clean (010) face of orthorhombic NiSi (Pnma, shortest axis b), surface Si atom (bonded to 4 Ni, and to C and Co of the adsorbate; 0.2 Å above the adsorbate-free surface's top heavy atom) beside intact adsorbed CoCp(CO)2, coverage 0.89 per nm² | r²SCAN ΔSCF on r²SCAN+rVV10 geometries (remark: its lab check passed, but had no case like this; the thin slab distorts; the surface is metastable, as it has a lower form; partly dissociated, with a bond stretched by over 18%) | Si 2p3/2 core-level binding energy (CLBE, Fermi-level reference, aligned to one measured peak) 99.44 eV | ΔBE(Si 2p3/2) vs. the substrate peak -0.13 eV | initial-state component of the Si 2p3/2 binding energy shift with respect to the substrate line -0.15 eV | final-state (screening) contribution to the Si 2p3/2 binding energy shift from the substrate line 0.02 eV
bare Si(100) p(2×2) surface with tilted dimers, surface Si atom (bonded to 3 Si, and to Cl of the adsorbate; 0.3 Å below the adsorbate-free surface's top heavy atom) beside the adsorbed product of the step SiCl3* → SiCl2* + Cl* (earlier: Si2Cl6 dissociates at its bond to SiCl3; SiCl3 = trichlorosilyl), coverage 0.85 per nm² | PBEsol ΔSCF on r²SCAN+rVV10 geometries (remark: its lab check passed, but had no case like this; the product may have lower forms) | Si 2p3/2 binding energy (referenced to the vacuum level of the adsorbate-free surface, calibrated to one measured line) 105.12 eV | ΔBE(Si 2p3/2) vs. the substrate peak 0.78 eV